Computed values

Crystal; System; Method; net spin moment [μB/atom]
CsReCl6; (11-20) film, ≈14-Å-thick layer, indices in the ordered crystal's lattice basis; HSE06; 0.2